Computed values

Q: What does HSEsol give for 4Hc-TaSe2 in P63mc?
A: The D(E) averaged from about 0.4 eV below to about 0.4 eV above E$_F$ is 0.549 states/eV per atom.

Task: estimate the HSE06 hybrid DFT result for the (11$\bar{2}$0) facet of Pt-Pd-Ni compound Pt$_2$PdNi$_3$ in P3m1, no. 156 (slab thickness = 4.0 Å).
Answer: calculated VBM–CBM gap 0.00 eV